First-principles data

r²SCAN on r²SCAN+rVV10 geometries run on a free-standing (001) film of 6 cation layers cut from polar orthorhombic (Pca21) HfO2, polar axis c, 1×2 cell, with 2 × (OH⁻ added on the positive face and H⁺ added on the negative face), doped with 1 Si for Hf per 52 Å² cell, dopants in the outermost cation layer at the polarization's negative face (remark: not checked against measurements; includes a lasting rearrangement of the host) finished: dissolution energy of SiO2 (α-cristobalite) with formation of monoclinic HfO2 = -0.777 eV per Si
one-shot HSE06 on r²SCAN+rVV10 orbitals and geometries run on a free-standing (-111) film of 6 cation layers cut from monoclinic (P21/c) Hf0.5Zr0.5O2, Hf and Zr in alternate planes, bare, doped with 1 Si for Hf per 44 Å² cell, dopants in the middle layers (remark: not checked against measurements) finished: dissolution energy of SiO2 (α-cristobalite) with formation of monoclinic HfO2 = 2.218 eV per Si
PBEsol on r²SCAN+rVV10 geometries run on free-standing (001) slab of polar orthorhombic (Pca21) ZrO2 with 6 cation layers, polar c direction, each 53 Å² 1×2 cell carrying 2 OH⁻ on its positive polar surface and as many H⁺ on its negative one, with 1 Si in place of Zr in the outermost cation plane on the positive side (remark: not checked against measurements) finished: dissolution energy of SiO2 (α-cristobalite) with formation of monoclinic ZrO2 = 0.104 eV per Si